Simulation summary

Ru3GaC in Pm-3m, #221, fixed Co3GaC cell; DFT (r2SCAN); average nearest-neighbor distance: 2.001 Å; mean distance between the ruthenium site and the 2 closest atoms: 1.848 Å
HfTiS2Se2 in P-3m1, #164, +1% biaxial (0001) strain at constant perpendicular cell length; r2SCAN+D3(BJ); average nearest-neighbor distance: 2.554 Å; shortest center-to-vertex distance in the Hf coordination polyhedron: 2.637 Å; longest center-to-vertex distance in the Hf coordination polyhedron: 2.637 Å
Ge2Bi2Te5 in Cm, +1.6% biaxial strain in the (100) plane, other dimensions held; hybrid DFT (HSE06); average nearest-neighbor distance: 2.835 Å; shortest center-to-vertex distance in the Bi coordination polyhedron: 2.917 Å; longest center-to-vertex distance in the Bi coordination polyhedron: 3.429 Å
silver orthovanadate in P-43m, #215, fixed Ag3PO4 cell; DFT (r2SCAN); average nearest-neighbor distance: 1.920 Å; mean distance between the vanadium site and the 4 closest atoms: 1.717 Å